First-principles data

* the reaction NiCp(NO)(g) + 5 H2O2(g) → Ni(s) + 5 CO2(g) + 15/2 H2(g) + NO(g): CCSD(T) with measured sublimation enthalpies change in enthalpy on reaction, ΔH, at 298 K -13.79 eV